| Formula | Symmetry | System | Method | Remark | Magnetic moment [μ_B/atom] |
|---|---|---|---|---|---|
| Co4Al3Si | P4/mmm | - | PBEsol | - | 0.14 |
| CrFeNi8 | P4/m | 1 + 1 superlattice | MS0 | - | 1.06 |
| FeMn | Pm-3m | - | LDA | - | 1.46 |
| SnVO4 | P-42_1m | (2,2) superlattice | r2SCAN | - | 0.17 |
| Ir6MoMn | P-6m2 | (1,1) superlattice | LDA | - | 0.28 |
| LaCeCu2Si2 | P-3m1 | 1 + 1 superlattice | r2SCAN | - | 0.15 |
| Mo2MnMgO8 | P2 | (1,1) superlattice | LDA+U | - | 0.42 |
| NiCoSi2 | Pmm2 | (1,1) superlattice | AM05 | - | 0.05 |
| NiCuU2P4 | P-4m2 | (1,1) superlattice | AM05 | - | 0.38 |
| GdZn2Si2 | I4/mmm | - | r2SCAN | - | 1.41 |
| ZnCo2Fe | Fm-3m | - | PBEsol | - | 1.19 |
| CoMnSi | Pnma | - | optPBE-vdW | - | 1.05 |
| VCaSrO3 | P2/c | (2,2) superlattice | r²SCAN+D3(BJ) | not the ground state | 0.50 |
| Eu4As2O | I4/mmm | - | r2SCAN | - | 4.00 |
| Ir3PtCo2 | P3m1 | - | r2SCAN | - | 0.71 |
| AlTiNa2Te4 | P-3m1 | (1,1) superlattice | r²SCAN+SOC | - | 0.12 |